Calculated properties

orthorhombic InSc4GaN6 in Cmmm / GGA-PBEsol / volume: 11.2 Å³ per atom
monoclinic Ge5SnN8 in Pm, neutral missing Ge atom (site 1 of 5), cell size N_atoms = 28 / HSE / calculated gap between filled and empty levels: 0.651 eV / net spin moment of the cell: 4 μB / largest spin moment on one atom: 0.649 μB
3C-Ag (111) surface, thickness t = 12.0 Å / BLYP / surface energy: 0.55 J/m² [experiment: Ag (Fm-3m): mean surface energy = 1.13 J/m²]
rhombohedral Mg4TeSe3 (11-20) surface in R3m, thickness t = 10.8 Å / GGA-PBE / electron affinity: 3.50 eV
rhombohedral AgInTe2 (11-20) surface in R3m, thickness t = 4.7 Å / GGA-PBE / mean distance to the nearest neighbour: 2.742 Å / distance between the film's outermost nuclei: 3.251 Å / shortest distance between two atoms: 2.721 Å
2H-WTe2 in P63/mmc, sheet, 3 layers / optB86b-vdW / cleavage energy: 0.42 J/m²
ZnSnI5Br, two-dimensional crystal / rSCAN (remark: doubtful) / ionization potential: 6.40 eV
chalcopyrite CdSiAs2, substitutional Al impurity at the Cd site, 1 out of 8 / GGA-PBE / substitution energy: 0.36 eV